First-principles data

Nb15Co in Cmmm, -1.6% uniaxial strain along [010] by GFN1-xTB (tight binding) -> energy relative to the unstrained cell 1.414 meV/atom, uniaxial stress, positive in tension -1.729 GPa
Al₃As₂P in P3̄m1, trigonal by HSE06 -> volume 17.3 Å³/atom
ordered La₂PtPdAs₁.₅P₀.₅ in C2, monoclinic by r²SCAN -> volume 22.2 Å³/atom
ordered Mg₀.₇₅Zn₀.₂₅Se₀.₅Te₀.₅ in R3m, rhombohedral by PET-OMat-S (machine-learned potential) -> lowest optical phonon at the zone centre (negative if imaginary) 31.37 cm⁻¹
NiAs-type IrSn, -0.75% (112̄0) biaxial strain by r²SCAN -> strain normal to the (11-20) plane 0.895 %
MnSe₃V in P2₁/m, monoclinic by HSE06 (remark: doubtful: it includes the strain energy of another functional's geometry) -> formation energy -0.88 eV/atom
ordered PbMg₃Se₂Te₁.₅S₀.₅ in Fmm2, orthorhombic by r²SCAN (remark: doubtful) -> hole mass (harmonic mean over directions) 2.045 m_e
ordered Mg₀.₂₅Zn₀.₇₅O in Pm, monoclinic, -1.5% [001] uniaxial strain by rigid-ion Morse (force field) -> energy relative to the unstrained cell 0.808 meV/atom, uniaxial stress, positive in tension -1.449 GPa
N₂TaTi₂V in P4mm, tetragonal, -1% (100) biaxial strain by PET-OMat-S (machine-learned potential) -> volume 12.0 Å³/atom
AsNiPZr₂ in P6₃/mmc, hexagonal by MACE-MPA-0 (machine-learned potential) -> elastic constant C44 119.9 GPa, Poisson's ratio (Hill average) 0.272, longitudinal speed of sound in a polycrystal 6.531 km/s, transverse speed of sound in a polycrystal 3.657 km/s, elastic Debye temperature 472.9 K
CTi in P6̄m2, hexagonal by PET-MAD-S 1.6 (machine-learned potential) -> formation energy -0.34 eV/atom; vs lab value: CTi (Fm-3m): formation enthalpy -43.85 kcal/mol, or -0.9508 eV/atom (298 K)
Nb₂TaTiW₄ in R3̄m, rhombohedral by HSE12s -> density of states within about 0.2 eV of the Fermi level 0.717 states/eV per atom